DFT results

compound; space group; case; functional; remark; net spin moment [Bohr magnetons per atom]; experimental value
trigonal Rb2CuCrI6; #164; -; r²SCAN0; -; 0.3; -
cubic vanadium-gallium (V3Ga); #223; at the lattice parameters of Mo3Ga; GGA-PBEsol; -; 0.3; -
Y2NiO4; I4/mmm; -; GGA-PBEsol; -; 0.0; -
beta-uranium disilicide; #191; (10-10) plane strained biaxially by +1%; PBEsol+SOC; -; 0.4; -
rhombohedral HoInSe2; #166; -; AM05+U; -; 0.9; -
Fe3Cu; P63/mmc; -; GGA-PBEsol; -; 1.3; -
trigonal CoCu; #164; under 15 GPa pressure; GGA-PBEsol; -; 0.8; -
tetragonal Sc2MnAgC; #123; [001]–[110] shear strain: +1.5%; r²SCAN; -; 0.0; -
rhombohedral bismuth ferrite (BiFeO3); #160; -; optB88-vdW; -; 0.9; BiFeO3 (perovskite): saturation moment per atom 0.01 μB (in a saturating field, 5 K, weak ferromagnetism of canted antiferromagnet, epitaxial film, SQUID magnetometry)
CeLuK2F8; P4/mmm; -; r²SCAN; -; 0.1; -
monoclinic Zr4MnPdP2; #6; -; GGA-PBEsol; -; 0.2; -
cubic Rb2RuI6; #225; -; PBEsol+SOC; -; 0.2; -
tetragonal Mn2CoGa3; #123; -; r²SCAN; -; 0.0; -
tetragonal Ba2RuPbS6; #123; under 4 GPa pressure; HSE; -; 0.3; -
tetragonal DyCu2Ga2; #139; at the lattice parameters of DyCu2Si2; GGA-PBEsol; -; 1.0; -
monoclinic Co2Ni3Pd3; #10; [010] axis strained by +2%, remaining dimensions unchanged; r²SCAN; -; 0.9; -
cubic NbMoRuCo; #216; [111] axis strained by +2.4%, remaining dimensions unchanged; r²SCAN; -; 0.8; -
triclinic Mg2MnN3; #2; under uniaxial strain of -2% in the [001] direction; GGA-PBEsol; -; 0.0; -
CaMn2P2; I4/mmm; spins alternating (110) planes; HSE; -; 0.0; -
tetragonal Fe2MnB2; #127; -; r²SCAN; -; 1.4; -
tetragonal GdMnRuPb2; #119; -; SOGGA11; -; 0.8; -
tetragonal copper(II) fluoride (CuF2); #139; -; GGA-PBEsol; not the ground state; 0.0; -
hexagonal Ni3Co; #194; (0001) plane strained biaxially by -1.2%; MS-B86bl; doubtful: the cells may be in different spin or electronic states, so their differences needn't come from the stated change; 1.0; unstrained Ni3Co (Fm-3m): saturation moment per atom 0.9 μB (extrapolated to 0 K and infinite field, magnetic induction)
Fe9Co2Pd; P4/mmm; -; DFT-LDA; -; 2.1; -